DFT results

When AmCdO7SbTi in Imma, #74 is calculated with r2SCAN shifted to the HSE06 gap, the real part of the refractive index for E ∥ a at 589 nm is 2.16, the refractive index n along [010] at λ = 589 nm is 2.24 and the index of refraction along c at a wavelength of 589 nm is 2.13.

We ran r2SCAN shifted to the HSE06 gap on O7Pr3Ta in Cmcm, #63 and found that its real part of the refractive index for E ∥ a at 589 nm is 2.10, its refractive index n along [010] at λ = 589 nm is 2.09 and its index of refraction along c at a wavelength of 589 nm is 2.08.

We ran r2SCAN shifted to the HSE06 gap on Cl2F4K2Ru in C2/m, #12 and found that its refractive index at 9° from [001] at a wavelength of 589 nm is 1.57, its n (λ = 589 nm, E nearly ⊥ bc) is 1.57 and its refractive index n along [010] at λ = 589 nm is 1.78.

We ran r2SCAN shifted to the HSE06 gap on NaTlMg2Cl8 in P2/m and found that its refractive index at 30° from [001] at a wavelength of 589 nm is 1.88, its refractive index n along [010] at λ = 589 nm is 1.95 and its refractive index n at 31° from [100] (λ = 589 nm) is 1.96.